Computed values

Q: What does MACE-MPA-0 (machine-learned potential) give for α-NbO2 (-1% isotropic strain within the (001) plane) (remark: without LO-TO splitting)?
A: The highest optical phonon frequency at Γ is 648 cm⁻¹.

Task: estimate the PBEsol result for FeB-type GeZr.
Answer: mean atomic volume 18 A^3/atom

Q: What does PBEsol give for SrRu2GeAs [Cm] (remark: doubtful: it relaxed to a cell whose proportions differ from the given one's by over 8%)?
A: The formation energy is -0.6 eV atom⁻¹.

Task: estimate the PET-MAD-S 1.6+D3(BJ) (machine-learned potential) result for S2Sn [Fd-3m] (external pressure of 1 GPa).
Answer: mean atomic volume 23 A^3/atom